DFT results

Crystal, Symmetry, Functional, Result
Sn2Pb6Se6TeS, Imm2, PBEsol, volume 28.1 Å³ per atom
CsIF₆, R3̄m, r2SCAN, reflectance at 589 nm 6.719 %; refractive index at 589 nm 1.700; extinction coefficient at 589 nm 0.000